{"compound": "BaLi3", "space_group": "Pmmm", "method": "LDA+SOC", "DOS within ~0.2 eV of EF [states/eV per atom]": 0.738, "avg. Fermi velocity vF [10⁵ m/s]": 3.787}
{"compound": "MoGeAs", "space_group": "P4/nmm", "method": "PBEsol", "bulk elastic modulus [GPa]": 164}
{"compound": "CaMgTe2", "space_group": "R-3m", "system": "(0001) plane strained biaxially by -3.6%, remaining dimensions unchanged", "method": "PBEsol+D3(BJ)", "theoretical smallest direct gap [eV]": 2.390}
{"compound": "Ti3NiPd2Ge3", "space_group": "Amm2", "system": "under uniaxial strain of +4.5% in the [100] direction", "method": "PBEsol", "remark": "without LO-TO splitting", "ω_max(Γ) [1/cm]": 280}
{"compound": "Mg6SnAl", "space_group": "P4/mmm", "method": "r2SCAN", "D_calc [g/cm³]": 2.826, "mean NN distance [Å]": 3.080, "cell parameter a [Å]": 4.414, "cell parameter along the c axis [Å]": 8.792, "mean distance between the tin site and the 12 closest atoms [Å]": 3.150}
{"compound": "Ca2Al2Se5", "space_group": "P-3m1", "system": "+0.5% biaxial strain in the (0001) plane", "method": "MACE-MPA-0+D3(BJ) (machine-learned potential)", "volume per atom [Å3/atom]": 25.9}
{"compound": "monoclinic fergusonite LuNbO4", "method": "MACE-MPA-0+D3(BJ) (machine-learned potential)", "volume per atom [Å3/atom]": 11.9}
{"compound": "Ga5PAs2Sb2", "space_group": "Imm2", "system": "lattice parameters set to In5PAs2Sb2 values", "method": "PET-OMat-S (machine-learned potential)", "lowest optical phonon frequency at Γ (imaginary shown as negative) [1/cm]": 54.46}